otherwise H-covered Ge(110), reaction GeH2(g) → GeH2* (addition to dangling bonds; the Ge atom bridges the two sites) at two bonded surface atoms (bare Ge and bare Ge), 1.36 nm² cell
functional: RPBE//r2SCAN+rVV10
remark: not checked against measurements
E(product) − E(separated reactants): -1.27 eV